DFT results

* Li6CS (space group P-6m2): PBE stiffness matrix element C33 92.08 GPa, stiffness matrix element C44 22.36 GPa, Poisson's ratio ν$_{H}$ in the Hill approximation 0.244, longitudinal acoustic velocity (polycrystalline average) 7.030 km/s, S-wave velocity of the polycrystalline material 4.091 km/s, Debye characteristic temperature from elastic data 580.0 K
* Sn$_{2}$Rb$_{2}$O$_{5}$ (space group P4/mmm): PBEsol stiffness matrix element C33 101.8 GPa, stiffness matrix element C44 34.74 GPa, Poisson's ratio ν$_{H}$ in the Hill approximation 0.306
* HfSe$_{2}$ (space group I$\bar{4}$2d): PBEsol (remark: doubtful: it relaxed to a cell whose proportions differ from the given one's by over 8%) stiffness matrix element C33 29.88 GPa, stiffness matrix element C44 11.45 GPa, Poisson's ratio ν$_{H}$ in the Hill approximation 0.274, longitudinal acoustic velocity (polycrystalline average) 2.056 km/s, S-wave velocity of the polycrystalline material 1.147 km/s, Debye characteristic temperature from elastic data 121.1 K
* rhombohedral perovskite NbKO$_{3}$: PBE stiffness matrix element C33 190.8 GPa, stiffness matrix element C44 24.37 GPa, Poisson's ratio ν$_{H}$ in the Hill approximation 0.360, longitudinal acoustic velocity (polycrystalline average) 5.600 km/s, S-wave velocity of the polycrystalline material 2.618 km/s, Debye characteristic temperature from elastic data 369.3 K
* Ca$_{4}$BaSi$_{3}$ (space group P4/mmm): PBE stiffness matrix element C33 76.92 GPa, stiffness matrix element C44 24.22 GPa, Poisson's ratio ν$_{H}$ in the Hill approximation 0.231, longitudinal acoustic velocity (polycrystalline average) 5.133 km/s, S-wave velocity of the polycrystalline material 3.037 km/s, Debye characteristic temperature from elastic data 321.6 K
* Ge$_{3}$Si (space group P$\bar{4}$m2): PBEsol stiffness matrix element C33 127.1 GPa, stiffness matrix element C44 64.11 GPa, Poisson's ratio ν$_{H}$ in the Hill approximation 0.217, calculated Vickers hardness (empirical relation) 7.935 GPa, longitudinal acoustic velocity (polycrystalline average) 5.622 km/s, S-wave velocity of the polycrystalline material 3.379 km/s
* CuLiIBr (space group P3m1): optB88-vdW stiffness matrix element C33 36.40 GPa, stiffness matrix element C44 6.27 GPa
* Cd3HgS3Se (space group P3m1): LDA stiffness matrix element C33 96.07 GPa, stiffness matrix element C44 13.07 GPa, Poisson's ratio ν$_{H}$ in the Hill approximation 0.389, longitudinal acoustic velocity (polycrystalline average) 3.793 km/s, S-wave velocity of the polycrystalline material 1.618 km/s, Debye characteristic temperature from elastic data 185.5 K
* anti-Ruddlesden–Popper Ca4As2O (space group I4/mmm): r2SCAN stiffness matrix element C33 119.3 GPa, stiffness matrix element C44 41.52 GPa, Poisson's ratio ν$_{H}$ in the Hill approximation 0.206, longitudinal acoustic velocity (polycrystalline average) 6.022 km/s, S-wave velocity of the polycrystalline material 3.665 km/s, Debye characteristic temperature from elastic data 425.4 K
* O3-CoNaO$_{2}$: LDA stiffness matrix element C33 244.3 GPa, stiffness matrix element C44 86.38 GPa, Poisson's ratio ν$_{H}$ in the Hill approximation 0.249, longitudinal acoustic velocity (polycrystalline average) 7.562 km/s, S-wave velocity of the polycrystalline material 4.371 km/s, Debye characteristic temperature from elastic data 697.6 K
* CuTa (space group P4/mmm): PBE+rVV10L stiffness matrix element C33 244.5 GPa, stiffness matrix element C44 104.3 GPa
* B$_{6}$N$_{5}$Sb (space group P$\bar{6}$2m): GFN1-xTB (tight binding) stiffness matrix element C33 38.33 GPa, stiffness matrix element C44 5.35 GPa